DFT results

With r2SCAN + Landauer transport, we obtain for the asymmetric Σ75 grain boundary (3 -4 0)/(2 -11 10) (52.2°) of Cu (fcc) with S at the interface (lowest configuration found in the search, areal density 2.09 solute atoms/nm²) (remark: this method missed its lab check on pure metals' clean boundaries; the solute changed the boundary's structure) a solute-induced increase in specific grain boundary resistance of 0.223 fΩ m², a resistance–area product (RA) of 0.418 fΩ m², an average probability of electron reflection of 32.8 % and a Landauer conductance per unit area of 0.7846 ×10¹⁵ S/m². With LAK + Landauer transport, we obtain for B at the (10-11)[1-210] symmetric tilt grain boundary in hcp Ru (interstitial occupancy, solute areal density of 1.52×10¹⁴ cm⁻²) (remark: the same calculation in r2SCAN missed its lab check on pure metals' clean boundaries; may not be converged) a solute-induced increase in specific grain boundary resistance of 0.105 fΩ m², a resistance–area product (RA) of 0.393 fΩ m², an average probability of electron reflection of 39.0 % and a Landauer conductance per unit area of 0.9932 ×10¹⁵ S/m². With r2SCAN + Landauer transport, we obtain for O at the Σ5 (310)[001] symmetric tilt grain boundary in bcc Mo (interstitial, 3.19 solute atoms per nm²) (remark: this method missed its lab check on pure metals' clean boundaries; may not be converged) a solute-induced increase in specific grain boundary resistance of 0.347 fΩ m², a resistance–area product (RA) of 1.01 fΩ m², an average probability of electron reflection of 55.5 % and a Landauer conductance per unit area of 0.5473 ×10¹⁵ S/m². With PBEsol + Landauer transport, we obtain for interstitial C at the Σ11 (113)[1-10] symmetric tilt grain boundary in fluorite CoSi2 (2.13 solutes per nm² of boundary) (remark: the same calculation in r2SCAN missed its lab check on pure metals' clean boundaries; may not be converged) a solute-induced increase in specific grain boundary resistance of 0.45 fΩ m², a resistance–area product (RA) of 2.32 fΩ m², an average probability of electron reflection of 65.3 % and a Landauer conductance per unit area of 0.2812 ×10¹⁵ S/m². Calculations on phosphorus on the Ni sublattice at the Σ3 (112)[1-10] symmetric tilt grain boundary in NiAl with the CsCl structure (1.24 solutes per nm² of boundary) with PBEsol + Landauer transport (remark: the same calculation in r2SCAN missed its lab check on pure metals' clean boundaries; may not be converged) yield a solute-induced increase in specific grain boundary resistance of 0.18 fΩ m², a resistance–area product (RA) of 0.461 fΩ m², an average probability of electron reflection of 32.6 % and a Landauer conductance per unit area of 0.7081 ×10¹⁵ S/m². With LAK + Landauer transport, we obtain for nitrogen at the Σ3 (111) coherent twin boundary with a [1-10] tilt axis in fcc rhodium (interstitial occupancy, solute areal density of 3.2×10¹⁴ cm⁻²) (remark: the same calculation in r2SCAN missed its lab check on pure metals' clean boundaries; the solute hardly binds there; the solute's site lies off the boundary plane; may not be converged) a solute-induced increase in specific grain boundary resistance of 0.124 fΩ m², a resistance–area product (RA) of 0.191 fΩ m², an average probability of electron reflection of 29.9 % and a Landauer conductance per unit area of 1.565 ×10¹⁵ S/m². Calculations on Cu substituting for Al at the Σ3 (112)[1-10] symmetric tilt grain boundary in CsCl-type RuAl (1.15 solute atoms per nm²) with LAK + Landauer transport (remark: the same calculation in r2SCAN missed its lab check on pure metals' clean boundaries; a lower, rearranged form isn't counted; may not be converged) yield a solute-induced increase in specific grain boundary resistance of 0.080 fΩ m², a resistance–area product (RA) of 0.777 fΩ m², an average probability of electron reflection of 51.4 % and a Landauer conductance per unit area of 0.6621 ×10¹⁵ S/m².